{"formula": "Cr(III) impurity center in a Rb2NaScF6 host", "xc": "embedded-cluster CASCI(3,5) on r2SCAN orbitals", "⁴T_2 absorption band maximum [eV]": 1.696, "Stokes shift energy of the ⁴T_2 level [eV]": 0.353, "emitted photon energy [eV]": 1.343}